VWMo (#8) by r2SCAN meta-GGA -> resistivity times mean free path along worst axis 9.39 ×10⁻¹⁶ Ω m²
CoIr5Ga6 (#65) by r2SCAN meta-GGA -> plasma frequency 4.51 eV, rms Fermi velocity 6.59 ×10⁵ m/s, resistivity times mean free path 18.2 ×10⁻¹⁶ Ω m², lowest plasma frequency 4.31 eV, highest plasma frequency 4.86 eV, resistivity times mean free path along best axis 15.4 ×10⁻¹⁶ Ω m²
GdZn2 (Imma) by r2SCAN meta-GGA -> absorption of a small sphere in water (400 to 700 nm) 23 μm²/μm³, absorption of a small sphere in water (700 to 1350 nm) 5.9 μm²/μm³
SrCa2Au4 (#71) by r2SCAN meta-GGA -> colour CIELAB (L*) 76, colour CIELAB (a*) -1, colour CIELAB (b*) 2, colour CIELAB (C*) 2